Computed values

| crystal | space group | theory | ΔH_f [eV per atom] | experiment |
|---|---|---|---|---|
| orthorhombic LiSrH2I | #63 | r2SCAN | -1.0 | - |
| cubic K2LiTlF6 | #225 | r2SCAN | -2.7 | - |
| monoclinic Na2TiN2 | #15 | r2SCAN | -0.9 | - |
| cubic Ba2CdTeO6 | #225 | HSE06 | -2.0 | - |
| trigonal YCd2AuSe4 | #164 | r2SCAN | -1.1 | - |
| LaIrBeH2 | P63/mmc | r2SCAN | -0.6 | - |
| orthorhombic Er2MgCdGa6 | #44 | r2SCAN | -0.4 | - |
| LiBe2F5 | C2221 | r2SCAN+rVV10 | -3.4 | - |
| hexagonal CsTaO2F2 | #189 | r2SCAN+rVV10 | -3.3 | - |
| NaOH | Cmc21 | PBEsol | -1.3 | NaOH (crystalline II): formation enthalpy -101.99 kcal/mol (298 K) |
| monoclinic Ge3TeI2Br2 | #8 | r2SCAN+rVV10 | -0.3 | - |
| monoclinic Rb2SrGeO4 | #7 | r2SCAN | -2.2 | - |